Computed values

formula  space group  theory  result
VTiY$_{2}$O$_{6}$  P2$_{1}$/c  r2SCAN+SOC  orbital moments (spins along a, Ti) -0.001 μB; orbital moments (spins along a, V) -0.025 μB; orbital moments (spins along [0.97 0 1], Ti) -0.005 μB; orbital moments (spins along [0.97 0 1], V) -0.025 μB
Zn$_{2}$Pd$_{3}$Mn  P4/mmm  r2SCAN+SOC  orbital moments (spins along c, Mn) 0.012 μB; orbital moments (spins along a, Mn) 0.013 μB
VSnSe$_{2}$  P6$_{3}$/mmc  r2SCAN+SOC  orbital moments (spins along a, Se) 0.002 μB; orbital moments (spins along [120], V) -0.002 μB; orbital moments (spins along [120], Se) 0.002 μB
IrFe$_{3}$Ta$_{2}$  P6$_{3}$/mmc  r2SCAN+SOC  orbital moments (spins along c, Ta) -0.021 μB; orbital moments (spins along a, Ta) -0.007 μB
MnMo$_{2}$WB$_{4}$  Amm2  r2SCAN+SOC  orbital moments (spins along b, W) 0.003 μB; orbital moments (spins along a, Mn) 0.027 μB
Pt$_{2}$Rh$_{8}$Cr  C2/m  r2SCAN+SOC  orbital moments (spins along [0.49 0 1], Cr) 0.021 μB; orbital moments (spins along [0.49 0 1], Pt) 0.028 μB; orbital moments (spins along b, Cr) 0.007 μB; orbital moments (spins along b, Pt) 0.023 μB
MnFe2Ga3  Cmmm  r2SCAN+SOC  orbital moments (spins along a, Mn) 0.015 μB; orbital moments (spins along a, Fe) 0.058 μB; orbital moments (spins along b, Mn) 0.015 μB; orbital moments (spins along b, Fe) 0.057 μB
MnBi$_{2}$F$_{12}$  P1  r2SCAN+SOC  orbital moments (spins along [−1 1 −0.01], Mn) -0.020 μB; orbital moments (spins along [0.96 1 0.43], Mn) -0.017 μB
GaFe$_{6}$Ge  P4/mmm  r2SCAN+SOC  orbital moments (spins along c, Ga) -0.002 μB; orbital moments (spins along a, Ga) -0.001 μB
MnLu$_{2}$S$_{4}$ thiospinel  -  r2SCAN+SOC  orbital moments (spins along [110], Mn) 0.004 μB; orbital moments (spins along [1 −1 0], Mn) 0.004 μB
Co$_{2}$SrSi  R$\bar{3}$m  r2SCAN+SOC  orbital moments (spins along c, Si) 0.003 μB; orbital moments (spins along a, Si) 0.000 μB
AlCo$_{2}$Fe$_{2}$  R$\bar{3}$m  r2SCAN+SOC  orbital moments (spins along c, Fe) 0.051 μB; orbital moments (spins along c, Al) -0.002 μB; orbital moments (spins along a, Fe) 0.048 μB; orbital moments (spins along a, Al) -0.002 μB
TaMnPt2  P4/mmm  r2SCAN+SOC  orbital moments (spins along c, Mn) 0.042 μB; orbital moments (spins along [110], Ta) -0.059 μB; orbital moments (spins along [110], Mn) 0.015 μB
InRh$_{3}$Mn$_{2}$  Cmmm  r2SCAN+SOC  orbital moments (spins along b, Mn) 0.018 μB; orbital moments (spins along a, Mn) 0.022 μB
Fe$_{2}$TaB$_{2}$  I4/mmm  r2SCAN+SOC  orbital moments (spins along a, B) -0.004 μB
Pt$_{3}$Ni$_{3}$Fe$_{2}$  Pmmm  r2SCAN+SOC  orbital moments (spins along c, Fe) 0.079 μB; orbital moments (spins along b, Fe) 0.074 μB
Ca3FeRhO6  R-3c  r2SCAN+SOC  orbital moments (spins along [0.06 0.03 1], Fe) 0.018 μB; orbital moments (spins along b, Fe) 0.013 μB
PtPd$_{2}$Co$_{2}$  Immm  r2SCAN+SOC  orbital moments (spins along b, Pd) 0.026 μB; orbital moments (spins along b, Pt) 0.092 μB; orbital moments (spins along c, Pd) 0.026 μB; orbital moments (spins along c, Pt) 0.081 μB
Y3HfFe8  R3m  r2SCAN+SOC  orbital moments (spins along c, Hf) -0.063 μB; orbital moments (spins along a, Hf) -0.065 μB
TiFePt3  C2/c  r2SCAN+SOC  orbital moments (spins along [0.18 0 1], Ti) -0.019 μB; orbital moments (spins along [0.18 0 1], Fe) 0.063 μB; orbital moments (spins along b, Ti) -0.009 μB; orbital moments (spins along b, Fe) 0.074 μB
BaCrAs$_{2}$O$_{8}$  C2/m  r2SCAN+SOC  orbital moments (spins along [1 −0.06 0.92], Cr) -0.043 μB; orbital moments (spins along [−0.85 −0.07 1], Cr) -0.030 μB
Co$_{6}$Fe$_{5}$Cr  Immm  r2SCAN+SOC  orbital moments (spins along c, Cr) -0.016 μB; orbital moments (spins along a, Cr) -0.017 μB
Rh$_{2}$Cr  Cmcm  r2SCAN+SOC  orbital moments (spins along [1 0.11 0], Cr) 0.019 μB; orbital moments (spins along [3 −1 0], Cr) 0.009 μB
Ti3NbFe8  R3m  r2SCAN+SOC  orbital moments (spins along c, Nb) -0.006 μB